Within HSE06 on r2SCAN geometries, an O atom (bonded to 1 In and 2 Ga; 3.99 Å from the defect) at an O vacancy (charge +2; the missing O was bonded to 1 In, 2 Ga and 1 Zn; nearest metals In at 1.9 Å, Ga at 2.2 Å, Zn at 2.2 Å, Ga at 2.3 Å and Zn at 2.9 Å) in non-crystalline In–Ga–Zn oxide with [In]:[Ga]:[Zn] = 2:1:1 (remark: such values missed their lab check; a learned potential made the glass) is found to have a NQCC C_Q for ¹⁷O of 7.10 MHz.